At the DFT-r2SCAN level, the (001) surface of Ti5WO13 (P2/m) (on: cation) shows an E<sub>ads</sub>(H<sub>2</sub>O) on a metal or metalloid ion of -0.66 eV, an E<sub>ads</sub>(NH<sub>3</sub>) on a metal or metalloid ion of -0.91 eV and a cation-site adsorption energy of H<sub>2</sub>O relative to that of NH<sub>3</sub> of 0.25 eV.